First-principles data

PbMn3Br8 (space group R-3m, No. 166) by r2SCAN+U+rVV10 => nearest neighbours (Mn–Br) 2.71 Å, nearest neighbours (Pb–Br) 2.96 Å
YAg8Ga4 (space group I4/mmm, No. 139) by DFT-r2SCAN => nearest neighbours (Ga–Ga) 2.65 Å, nearest neighbours (Ag–Ga) 2.69 Å, nearest neighbours (Y–Ag) 3.23 Å
SnNbCl6 (space group C2/m, No. 12) by r2SCAN+rVV10 => nearest neighbours (Nb–Cl) 2.41 Å, nearest neighbours (Sn–Cl) 2.79 Å
LaPtGeO (space group P4/nmm, No. 129) by DFT-r2SCAN => nearest neighbours (La–O) 2.41 Å, nearest neighbours (Pt–Ge) 2.49 Å
Sr4CoO6 (space group R-3c, No. 167) by r2SCAN+U => nearest neighbours (Co–O) 1.96 Å, nearest neighbours (Sr–O) 2.43 Å
ScHfC (space group Pmmn, No. 59) by DFT-r2SCAN => nearest neighbours (Hf–C) 2.26 Å, nearest neighbours (Sc–C) 2.28 Å
Y2Te3 (space group R-3m, No. 166) by r2SCAN+rVV10 => nearest neighbours (Y–Te) 2.97 Å
La6Mg23C (space group Fm-3m, No. 225) by DFT-r2SCAN => nearest neighbours (La–C) 2.68 Å, nearest neighbours (Mg–Mg) 2.97 Å
KSr2BiF8 (space group I4/mmm, No. 139) by DFT-r2SCAN => nearest neighbours (Bi–F) 2.39 Å, nearest neighbours (Sr–F) 2.51 Å, nearest neighbours (K–F) 2.64 Å
MgRu2Al3 (space group P4/mmm, No. 123) by DFT-r2SCAN => nearest neighbours (Ru–Al) 2.50 Å, nearest neighbours (Mg–Al) 2.89 Å
K2Li2NpO4 (space group C2/m) by DFT-r2SCAN => nearest neighbours (Li–O) 1.93 Å, nearest neighbours (Np–O) 2.22 Å, nearest neighbours (K–O) 2.82 Å
KHBr3 (space group P21/c, No. 14) by r2SCAN+rVV10 => nearest neighbours (H–Br) 1.55 Å, nearest neighbours (Br–Br) 2.87 Å, nearest neighbours (K–Br) 3.24 Å
CsAg2Br2Cl (space group Cmcm) by r2SCAN+rVV10 => nearest neighbours (Ag–Br) 2.64 Å, nearest neighbours (Ag–Cl) 2.70 Å, nearest neighbours (Cs–Br) 3.65 Å
Eu3WO6Cl3 (space group P63/m, No. 176) by DFT-r2SCAN => nearest neighbours (W–O) 1.92 Å, nearest neighbours (Eu–O) 2.36 Å, nearest neighbours (Eu–Cl) 2.91 Å
Mg3Au2 (space group I4/mmm, No. 139) by DFT-r2SCAN => nearest neighbours (Mg–Au) 2.77 Å
TiMnRhSn (space group F-43m) by DFT-r2SCAN => nearest neighbours (Mn–Sn) 2.74 Å, nearest neighbours (Ti–Mn) 2.74 Å, nearest neighbours (Ti–Rh) 2.74 Å
Sc4Ru7Ge6 (space group Im-3m, No. 229) by DFT-r2SCAN => nearest neighbours (Ru–Ge) 2.52 Å, nearest neighbours (Sc–Ru) 2.87 Å
Ag4SiTe5 (space group I4, No. 79) by r2SCAN+rVV10 => nearest neighbours (Si–Te) 2.58 Å, nearest neighbours (Ag–Te) 2.80 Å
Li2Cu2NpTe4 (space group C2/m, No. 12) by r2SCAN+rVV10 => nearest neighbours (Cu–Te) 2.65 Å, nearest neighbours (Li–Cu) 2.87 Å, nearest neighbours (Np–Te) 3.05 Å
Fr2LiCrF6 (space group P-3m1) by r2SCAN+U => nearest neighbours (Cr–F) 1.92 Å, nearest neighbours (Li–F) 2.03 Å, nearest neighbours (Fr–F) 3.21 Å
FeRu2(CO)6Cl6·8H2O (space group P-1) by r2SCAN+U+rVV10 => nearest neighbours (H–O) 0.96 Å, nearest neighbours (C–O) 1.14 Å, nearest neighbours (Ru–C) 1.87 Å, nearest neighbours (Fe–O) 2.10 Å, nearest neighbours (H–Cl) 2.16 Å, nearest neighbours (Ru–Cl) 2.42 Å
SrMgPH (space group R-3m) by DFT-r2SCAN => nearest neighbours (Sr–H) 2.52 Å, nearest neighbours (Mg–P) 2.58 Å
Sc3Al4Si2 (space group P-62m, No. 189) by DFT-r2SCAN => nearest neighbours (Al–Si) 2.56 Å, nearest neighbours (Al–Al) 2.64 Å, nearest neighbours (Sc–Al) 2.74 Å
Ba2EuUO6 (space group P21/c, No. 14) by DFT-r2SCAN => nearest neighbours (U–O) 2.13 Å, nearest neighbours (Eu–O) 2.36 Å, nearest neighbours (Ba–O) 2.69 Å